Simulation summary

When Ta3W2CN4 [P3m1] is calculated with DFT-r2SCAN, the incompressibility is 372 GPa.
When BaAu [Pm-3m] is calculated with PET-MAD-S 1.6 (machine-learned potential), the incompressibility is 42 GPa.
When Ti5NbIr6 [Immm] is calculated with DFT-PBEsol, the incompressibility is 255 GPa.
When orthorhombic VTiAs2 [Pmc21] is calculated with MACE-MPA-0 (machine-learned potential), the incompressibility is 76 GPa.
When Nb7Ge [Pm-3] is calculated with DFT-HSE06, the incompressibility is 184 GPa.
We ran DFT-PBEsol on orthorhombic MnAuNiAl [Pmmm] (remark: not the ground state) and found that its incompressibility is 163 GPa.
When NiCu5Sn2 [Pmm2] is calculated with SevenNet-l3i5 (machine-learned potential), the incompressibility is 117 GPa.
We ran DFT-PBEsol on orthorhombic TiCoGa2 [Cmcm] (using the ZrCoGa2 cell parameters) and found that its incompressibility is 100 GPa.
We ran DFT-PBEsol on monoclinic Ba3Ag2P4 [C2/m] and found that its incompressibility is 62 GPa.
When rhombohedral Al3MoC4 [R-3m] is calculated with PET-MAD-S 1.6 (machine-learned potential), the incompressibility is 224 GPa.
When rhombohedral ordered Mg0.4Hg0.2Zn0.4Te [R3m] is calculated with MACE-MPA-0 (machine-learned potential), the incompressibility is 37 GPa.
When cubic LiNbRhGa [F-43m] is calculated with DFT-HSE06, the incompressibility is 171 GPa.